Calculated properties

DD-r²SCAN predicts that a pair made of Ti incorporated on the Si sublattice and a N vacancy in β-Si3N4 (N site in a shell of 3 Si, mean radius 1.73 Å, charge states +1 and 0 with net moments of 0 μB and 1 μB respectively) has a mass-weighted displacement ΔQ between the charge states (+1/0) of 1.42 amu^½ Å and a largest displacement of an atom between the charge states (+1/0) of 0.17 Å. r²SCAN predicts that N incorporated on the O sublattice in ZrSiO4 (space group I4_1/amd) (spin magnetic moments of 1 and 0 μB in charge states +2 and +1, respectively, metastable in charge state +1) (remark: one charge is never the lowest (negative U); the same atoms are lower as another defect) has a mass-weighted displacement ΔQ between the charge states (+2/+1) of 1.77 amu^½ Å and a largest displacement of an atom between the charge states (+2/+1) of 0.12 Å. DD-r²SCAN gives Sb incorporated on the Zn sublattice in wurtzite ZnO (space group P6_3mc) (spin magnetic moments of 0 and 1 μB in charge states +3 and +2, respectively, metastable in charge state +3) (remark: one charge is never the lowest (negative U)) a mass-weighted displacement ΔQ between the charge states (+3/+2) of 2.57 amu^½ Å and a largest displacement of an atom between the charge states (+3/+2) of 0.16 Å. r²SCAN predicts that S on O's site in HfZrO4 (space group Pc) (on the O site with 2 Hf + 2 Zr neighbours at a mean 2.19 Å, net spin 0 μB at charge +6 and 1 μB at charge +5) (remark: it has rearranged away from the named sites; one charge is never the lowest (negative U); an unsure charge correction; a lower structure may be missing) has a mass-weighted displacement ΔQ between the charge states (+6/+5) of 3.95 amu^½ Å and a largest displacement of an atom between the charge states (+6/+5) of 0.42 Å.